Calculated properties

| crystal | space group | method | result |
|---|---|---|---|
| Bi2Pd7 | P42/mnm | r2SCAN meta-GGA | mean Bader charge (Pd) -0.19 e; mean Bader charge (Bi) 0.66 e |
| K4RbH5 | C2/m | r2SCAN meta-GGA | mean Bader charge (Rb) 0.77 e; mean Bader charge (K) 0.79 e; mean Bader charge (H) -0.78 e |
| CuMnLa2As2O2 | P-4m2 | r2SCAN meta-GGA | electrons per atom (filled shells, O 2p) 4.7; band centre from the Fermi level (filled shells, O 2p) -3.85 eV |
| In2Zn9La | R-3m | r2SCAN meta-GGA | field gradient Vzz (La) 0.65 ×10²¹ V/m²; field gradient's asymmetry (La) 0.00; quadrupole coupling size (La) 3.25 MHz; highest NQR line (La) 0.696 MHz; field gradient Vzz (In) -6.54 ×10²¹ V/m²; field gradient's asymmetry (In) 0.00 |
| In4BiAgS8 | R3m | r2SCAN meta-GGA | hole mass (in the ab plane) 1.7 m_e; hole mass (along c) 0.97 m_e |
| AlCaSr2 | P4mm | r2SCAN meta-GGA | bulk modulus 20 GPa |
| SrCuAlS3 | P21/m | r2SCAN shifted to the HSE06 gap | refractive index at 589 nm (at 34° from c) 2.48; refractive index at 589 nm (at 51° from a) 2.59; refractive index at 589 nm (along b) 2.60 |
| Ru5WSi4 | P4/mmm | r2SCAN meta-GGA | volume 12.8 Å³/atom |